DFT results

| crystal | system | functional | remark | result |
|---|---|---|---|---|
| free pair of neutral potassium and hafnium atoms | lowest electronic state found, relative to the separated-atom limit | scalar-relativistic Hartree-Fock | not checked against measurements; lacks spin-orbit coupling, which matters here | potential energy of interaction with the atoms 1.6 Å apart 18.17 eV; potential energy of interaction with the atoms 1.8 Å apart 9.717 eV; potential energy of interaction with the atoms 2 Å apart 5.437 eV; potential energy of interaction with the atoms 2.2 Å apart 3.201 eV; potential energy of interaction with the atoms 2.4 Å apart 1.968 eV; potential energy of interaction with the atoms 2.6 Å apart 1.230 eV |
| Mo(N(CH3)2)4* dissociation to Mo(CH3NCH2)(N(CH3)2)3* + H* on the Mo(110) slab with a pre-existing Si adlayer of 11.4 atoms per nm² | cell cross-section 1.75 nm^2 | optB88-vdW//rev-vdW-DF2 | the same calculation in rev-vdW-DF2 missed its lab check on clean surfaces' barriers; includes a transfer of charge that depends on the cell, and is probably overstated | energy barrier for the surface reaction from the adsorbed initial state 0.56 eV |
| Ti_Rh in the outermost atomic layer of Rh(111) | - | BEEF-vdW on rescaled rev-vdW-DF2 geometries | the same calculation in rev-vdW-DF2 missed its lab check on pure metals | Ti_Rh defect formation energy with chemical potentials from solid Ti and solid Rh -2.13 eV; segregation energy ΔE_seg referenced to a like site 4.3 Å beneath the surface (negative values favour this site) 0.22 eV |
| amorphous InGaZnO_x (In/Ga/Zn molar ratio 4/2/3) | O atom (bonded to 1 In, 2 Ga and 1 Zn at 1.85 to 2.32 Å), pristine, quenched model 1 | LAK on r2SCAN geometries | such values missed their lab check; a learned potential made the glass | oxygen-17 quadrupolar coupling C_Q 3.63 MHz |